When atomic F on the stepped Mo(321) surface (the most weakly bound atom of an adsorbed layer of 10.8 F atoms/nm² (6 per cell), with the others left on the surface, most stable site) is calculated with rev-vdW-DF2, the vertical position of F above the clean surface's outermost atoms is 0.43 Å, the distance from the fluorine atom to its nearest molybdenum neighbor is 2.12 Å, the distance from F to its nearest F neighbor in the adlayer is 2.73 Å and the Bader charge of the fluorine atom is -0.70 e.